Within GGA-PBEsol, ClHLi2O (Pnma, orthorhombic) is found to have a static dielectric constant of 4.3. C6Hf2NbTi3 (C2/m, monoclinic) (-3.6% equibiaxial strain in (001), other strain components zero) was studied in MACE-MPA-0 (machine-learned potential), where its strain energy equals 68.46 meV per atom and its mean in-plane stress σ∥ (positive = tensile) equals -29.91 GPa. Cu10ScSr (P6/mmm, hexagonal) (external pressure of 16 GPa) was studied in GGA-PBE, where its a-axis lattice constant equals 4.847 Å, its c lattice constant equals 7.929 Å, its density equals 7.906 g/cm³, its mean nearest-neighbour distance equals 2.476 Å, its minimum distance from Cu to its nearest neighbors equals 2.401 Å and its largest Cu–ligand distance in the first coordination shell equals 2.452 Å. tetragonal Ba2CuO6Tl2 (uniaxial [110] strain of +1.5%) was studied in GGA-PBE, where its a-axis lattice constant equals 3.928 Å, its c lattice constant equals 23.70 Å, its density equals 7.656 g/cm³, its mean nearest-neighbour distance equals 2.142 Å, its minimum distance from Cu to its nearest neighbors equals 1.964 Å and its largest Cu–ligand distance in the first coordination shell equals 1.964 Å. In the lab, unstrained Ba2CuO6Tl2 (I4/mmm) shows a density of 8.06 g/cm³. In the lab, unstrained Ba2CuO6Tl2 (Tl-2201, tetragonal, I4/mmm) shows a = 3.87, c = 23.28 Å (X-ray diffraction).